With r2SCAN+rVV10, we obtain for cubic I6 K4 Mg1 [Im3̄m, #229] a volume of 44.0 Å3/atom.
With HSE06, we obtain for orthorhombic Fe2 Sc2 Te5 [Cmc2₁, #36] a calculated energy gap of 0.00 eV.
With Boltzmann equation in r2SCAN, with Se's mass set to 32.1, we obtain for orthorhombic ordered CdSe₀.₂S₀.₈ [Cmc2₁, #36] (temperature: 300, mass of: Se, mass: 32.1) a share of κ_lat due to interband phonon tunnelling at room temperature (r2SCAN, Boltzmann equation, mass substitution on one element) of 4.00 %, a four-phonon contribution to the total scattering rate of heat-carrying phonons at room temperature with one element's mass modified (BTE, r2SCAN) of 32.5 %, a phonon MFP at 50% κL accumulation at room temperature from the r2SCAN BTE with the atomic mass of one element modified of 164.9 nm, a BTE-calculated LTC along the a axis at room temperature using r2SCAN with one element assigned a different mass of 7.72 W m⁻¹ K⁻¹, a b-axis lattice thermal conductivity at room temperature (BTE, r2SCAN) with the atomic mass of one element changed of 8.10 W m⁻¹ K⁻¹ and a κph ∥ c (300 K, phonon BTE, DFT-r2SCAN, modified mass for one element) of 9.73 W m⁻¹ K⁻¹.
Calculations on a (001) slab of tetragonal Cu1 In3 P2 Te2 [P4̄m2, #115] with r2SCAN yield an E_vac − E_VBM of 5.66 eV.
Calculations on the (118) surface of Sr2Pd4As3 [I-4m2] with r2SCAN yield a work function φ of 3.63 eV.
Calculations on rhombohedral In1 Sb1 Se1 Zn1 [R3m, #160] with r2SCAN+rVV10 yield a ρ_calc of 5.47 g/cm³, an E_hull (compound itself excluded from the hull) of 137 meV per atom, a cohesive energy (E_coh) of 2.82 eV per atom and a D(EF) of 0.01 per eV per atom.
With r2SCAN, we obtain for orthorhombic Ac4 P3 S1 [Cmmm, #65] a total magnetic moment per atom of 0.00 μB per atom.
With r2SCAN, we obtain for orthorhombic As2 Sr1 Tc4 [Cmmm, #65] a calculated energy gap of 0.00 eV.
With linear response in r2SCAN, we obtain for tetragonal C1 N4 Sc5 [I4/m, #87] an electron-phonon coupling strength of 0.21.
Calculations on tetragonal F7 Mn1 Rb3 [P4/mbm, #127] with HSE06 yield a ΔHf of -2.79 eV per atom.
With r2SCAN, we obtain for the (20-21) surface of Ti4Al3 [P6/mmm] a work function φ of 3.90 eV.
Calculations on tetragonal ordered Mg₀.₂₅Hg₀.₇₅S [I4̄2m, #121] (temperature: 900, bands: hse06, carriers: holes, doping: 19) with perturbation theory (r2SCAN) yield an ε_inf specified in the AMSET settings of 7.1.
With isotropic Eliashberg theory in PBEsol, we obtain for antiperovskite La₃InO [Pm3̄m, #221] a superconducting critical temperature Tc from the isotropic Eliashberg equations of 0.0 K. As measured, it has a superconducting temperature of 10 K (perovskite).
With HSE06, we obtain for monoclinic Cu2 In2 Mg1 S5 [Cm, #8] a birefringence Δn (λ = 248 nm, HSE06 bands) of 0.114 and a n(248 nm, HSE06) of 2.78.
With r2SCAN+rVV10, we obtain for a (010) slab of orthorhombic Au1 Ca1 In2 [Cmcm, #63] an E_surf of 0.89 J/m2.
With r2SCAN+rVV10, we obtain for rock salt rubidium iodide a total magnetic moment per atom of 0.00 μB per atom.